* gas-phase ion-pair formation e⁻ + AsCl2(NEtMe) → AsCl2⁻ + NEtMe⁺ (rearranged) + e⁻: CCSD(T)//ωB97X-D3(BJ) (remark: not checked against measurements; a ground state's spin is unsure) thermochemical onset at 0 K 6.07 eV
* cristobalite-like GeSe2 (I-42d), P on the Ge site: r²SCAN+rVV10 with HSE06 band edges (remark: a further charge may be stable; this method missed its lab check) maximum stable charge state, q_max 1 e, lower end of the stable charge-state range -1 e
* B-substituted AlN in the layered hexagonal phase, kept flat, with B at 12.5% cation-site occupancy, 0 GPa, Al42B6N48 quasirandom supercell, single configuration: r2SCAN (remark: not checked against measurements) energy relative to the wurtzite phase 296.1 meV per formula unit
* am-SiO2 with a surface OH concentration of 4.1 per nm², N atom (in C3H10N, which has no bond to the surface; bonded to 2 H and 2 C; donating 2 H bonds to O) of reacted HNEtMe (turned into C3H10N (with H from the slab, with no bond to the surface)), θ = 0.69 nm⁻²: HSE06 ΔSCF on r²SCAN+rVV10 geometries (remark: not checked against measurements; one small patch, and a learned potential made the glass; the surface is metastable, as it has a lower form; other products may be lower) core-level N 1s binding-energy shift (relative to N bonded to H and 2 C in gaseous HNEtMe) 2.24 eV